First-principles data

r2SCAN predicts that RuCoLa4 (space group P21/c, No. 14) has a L* of 79, an a* value of 1, a CIELAB b* (+ yellow, − blue) of 2 and a CIELAB chroma C* of 2.